DFT results

Formula; Case; Method; Remark; Log10 of the uptake rate on Cu(111) over that on SiO2 (150 °C); Log10 of the uptake rate on Cu(111) over that on SiO2 (250 °C)
clean Cu(111) vs. amorphous SiO2 with 4.1 OH/nm²; initial uptake of (cyclopentadienyl)trimethoxohafnium with no inhibitor, partial pressure of the precursor: 10 Pa; transition-state theory on rev-vdW-DF2//r2SCAN+rVV10 (no better than guessing on published processes); "this method missed its lab check on sticking probabilities; first steps on ideal surfaces, not a film's selectivity; one patch of a glass that a learned potential made; the slab has a lower form; this approach missed its lab check on selectivity"; -7.6; -7.4